{"compound": "triclinic MnGa3O6", "space_group": "P1", "method": "r2SCAN+U", "crystallographic density D_x [g/cm3]": 5.57, "formation energy ΔE_cp relative to the most competing phases [meV atom⁻¹]": 15}
{"compound": "monoclinic Mn2CoSi3", "space_group": "P2_1", "method": "r2SCAN meta-GGA", "remark": "the magnetic order is undecided", "magnetization M [μB per atom]": 0.68}
{"compound": "C49 ZrSi2", "lab value": "density 4.878 g/cm³ (C49, X-ray)", "method": "r2SCAN meta-GGA", "crystallographic density D_x [g/cm3]": 4.88, "formation energy ΔE_cp relative to the most competing phases [meV atom⁻¹]": -5, "N(E_F) [per eV per atom]": 0.21}
{"compound": "orthorhombic Cr3Ni3Pd", "space_group": "Cmcm", "system": "NM calculation", "method": "r2SCAN meta-GGA", "average volume per atom [Å3/atom]": 11.4}
{"compound": "monoclinic Y2TiSnO6", "space_group": "P2_1/m", "method": "r2SCAN+rVV10", "average volume per atom [Å3/atom]": 14.0}
{"compound": "orthorhombic Sc6Hf2H15", "space_group": "Imm2", "system": "(123) surface plane", "method": "r2SCAN meta-GGA", "E_surf [J/m²]": 1.43}
{"compound": "monoclinic TaPtTe3", "space_group": "P2_1/m", "method": "r2SCAN+rVV10", "average volume per atom [Å3/atom]": 27.1}
{"compound": "Ba4CaGe", "space_group": "P4/nmm", "method": "r2SCAN meta-GGA", "crystallographic density D_x [g/cm3]": 3.71, "energy of cohesion [eV atom⁻¹]": 2.60, "N(E_F) [per eV per atom]": 0.60}
{"compound": "monoclinic CTeO5", "space_group": "C2/m", "method": "r2SCAN+rVV10", "calculated energy band gap [eV]": 1.36}
{"compound": "TiGa3Si2", "space_group": "Pmm2", "method": "r2SCAN meta-GGA", "average volume per atom [Å3/atom]": 17.0}
{"compound": "monoclinic Co2Zr2TaN5", "space_group": "Cm", "method": "r2SCAN meta-GGA", "formation energy from the elements [eV atom⁻¹]": -1.09}
{"compound": "rhombohedral Mg2CrRuO6", "space_group": "R3", "method": "r2SCAN+U", "largest local moment [μ_B]": 2.28, "μ_0M_s [T]": 0.00, "energy of the lowest non-ferromagnetic order relative to the ferromagnetic state [meV per magnetic atom]": -88}
{"compound": "calcite-type FeBO3", "system": "element: Fe", "method": "PBEsol+U+V (U and V by linear response)", "maximum local magnetic moment (PBEsol+U+V) [μ_B]": 3.99}
{"compound": "monoclinic ScSiBi4", "space_group": "C2/m", "method": "r2SCAN+rVV10", "formation energy from the elements [eV atom⁻¹]": -0.18}
{"compound": "triclinic ScMoO2", "space_group": "P-1", "method": "r2SCAN meta-GGA", "crystallographic density D_x [g/cm3]": 5.80, "formation energy ΔE_cp relative to the most competing phases [meV atom⁻¹]": 124, "energy of cohesion [eV atom⁻¹]": 6.52, "N(E_F) [per eV per atom]": 0.09}
{"compound": "tetragonal NaV4O8", "space_group": "I-4", "system": "element: Na", "method": "r2SCAN+U", "calculated energy gap E_g of the framework with all Na atoms removed [eV]": 0.80}